HSE06 predicts that amorphous Ge$_{30}$Si$_6$Se$_{64}$ (remark: a learned potential made the glass) has a theoretical gap without tail states of 2.226 eV.

r2SCAN predicts that amorphous Fe$_{57}$Si$_{11}$B$_{32}$ (remark: a learned potential made the glass) has a density of 6.63 g/cm³.